compound, case, method, remark, result
amorphous InGaZnO4, "O atom (bonded to 2 In and 2 Zn; 3.73 Å from the defect) at an O vacancy (charge +2; the missing O was bonded to 1 In, 1 Ga and 2 Zn; nearest metals Ga at 2.0 Å, Zn at 2.1 Å, Zn at 2.2 Å, In at 2.4 Å and Ga at 3.5 Å)", LAK on r2SCAN geometries, such values missed their lab check; a learned potential made the glass, quadrupole coupling C_Q of ¹⁷O -1.99 MHz
amorphous In-Ga-Zn oxide (In:Ga:Zn = 3:1:1), "O atom (bonded to 4 In; 2.67 Å from the defect) at interstitial H (charge -1; as H on metal; nearest metals In at 1.9 Å, In at 2.1 Å, In at 2.9 Å, In at 3.2 Å and In at 3.7 Å)", LAK on r2SCAN geometries, such values missed their lab check; a learned potential made the glass; usually not the lowest form at this charge; includes a lasting rearrangement of the glass, quadrupole coupling C_Q of ¹⁷O -0.98 MHz
amorphous InZnO_x (In/Zn = 1/3), "O atom (of a hydroxyl; neighbours Zn at 1.95 Å (which has 4 O), Zn at 1.98 Å (4 O), In at 2.28 Å (4 O); H at 1.030 Å; 1.03 Å from the defect) at interstitial H (charge -1; as a hydroxyl; nearest metals Zn at 2.3 Å, Zn at 2.3 Å, Zn at 2.4 Å, Zn at 2.5 Å and Zn at 2.7 Å)", LAK on r2SCAN geometries, "such values missed their lab check; a learned potential made the glass; it may ionize in a larger cell; metals trap two of the electrons, and in HSE06 such forms are almost never as stable as charge +1; includes a lasting rearrangement of the glass", quadrupole coupling C_Q of ¹⁷O -3.59 MHz; field-gradient asymmetry η 0.04
amorphous GaZnO_x (Ga/Zn = 1/1), "O atom (bonded to 2 Ga and 1 Zn at 1.83 to 2.00 Å) (the lower in coupling of 2 such), defect-free, quenched sample 1", LAK on r2SCAN geometries, such values missed their lab check; a learned potential made the glass, quadrupole coupling C_Q of ¹⁷O 4.80 MHz